Calculated properties

With HSE06 hybrid DFT, we obtain for K₂NiPbO₄ in P2/m (spins alternating (010) planes) (remark: doubtful: it includes the strain energy of another functional's geometry) a total energy relative to the FM-initialised calculation of 1.59 meV per Ni atom.
With BEEF-vdW, we obtain for PtNi in R3̄m (spins alternating (0001) planes) (remark: doubtful: it includes the strain energy of another functional's geometry) a total energy relative to the FM-initialised calculation of 68.14 meV per Ni atom.
With B3LYP, we obtain for Sn₂NiF₆ in P3̄ (spins alternating (0001) planes) (remark: doubtful: it includes the strain energy of another functional's geometry) a total energy relative to the FM-initialised calculation of 3.32 meV per Ni atom.
Calculations on Ni₃PtAg₅ in Imm2 (no spin) with optB86b-vdW (remark: doubtful: it includes the strain energy of another functional's geometry) yield a total energy relative to the FM-initialised calculation of 3.42 meV per Ni atom.
With TM, we obtain for NiAg in Pmma (spins alternating (010) planes) (remark: doubtful: it includes the strain energy of another functional's geometry) a total energy relative to the FM-initialised calculation of 13.14 meV per Ni atom.
With HSE03, we obtain for Pd2Ni in I4/mmm (spins alternating (001) planes) (remark: doubtful: it includes the strain energy of another functional's geometry) a total energy relative to the FM-initialised calculation of 34.42 meV per Ni atom.